DFT results

formula, symmetry, case, theory, remark, result
AgPtB, P-3m1, "-3% uniaxial strain along [11-20], other dimensions held", HSE12s, "doubtful: the cells may differ in a second way, such as a distortion that only some of them made, so their differences needn't come from the stated change", density of electronic states g(E) within roughly 0.4 eV on either side of the Fermi level 0.321 states/eV per atom
Pb2MgZnS4, Pmm2, -, DFT (LDA), -, cell volume per atom 20.6 Å³/atom
InGaAl4Bi2Sb4, "Cm, No. 8", -, DFT-r2SCAN, -, cell volume per atom 31.2 Å³/atom
Al2SiO5, "Cmcm, No. 63", -, DFT (LDA), -, directionally averaged hole effective mass (harmonic mean) 2.091 m₀
CuCoSe2, "P-4m2, No. 115", -, DFT-HSE06, not the ground state, calculated VBM–CBM gap 0.00 eV
LiZrIrSi, "F-43m, No. 216", -, DFT-PBEsol, -, cell volume per atom 14.6 Å³/atom
Ti3S3Se2Te, "P3m1, No. 156", at the lattice parameters of Mo3S3Se2Te, rev-vdW-DF2+SOC, -, density of electronic states g(E) within roughly 0.2 eV on either side of the Fermi level 0.785 states/eV per atom
IrNi4CuAl4, "Cm, No. 8", "(100) biaxial strain, ε = +3%", PET-OMat-S (machine-learned potential), -, cell volume per atom 12.6 Å³/atom
GeH3Cl, Cmc21, at 4 GPa, MS0, -, conduction-band effective mass 0.51 m₀
iodine(III) chloride (ICl3), "P-1, No. 2", -, HSE06+BSE, -, ground-state direct-exciton binding energy 1.514 eV
TaW4Cr4, I4/mmm, -2% biaxial strain in the (001) plane, DFT-r2SCAN, -, a 8.968 Å; c-axis length 3.103 Å; theoretical density 14.96 g cm⁻³; mean nearest-neighbor separation 2.581 Å; shortest bond length from Ta to its first coordination sphere 2.657 Å; maximum first-shell bond length around tantalum 3.103 Å
MnMo7, P4/mmm, -0.8% biaxial strain in the (100) plane, v2-sregTM, -, density of electronic states g(E) within roughly 0.2 eV on either side of the Fermi level 0.773 states/eV per atom; degree of spin polarisation around E_F 30.01 %; largest single-site spin moment (m_max) 2.230 Bohr magnetons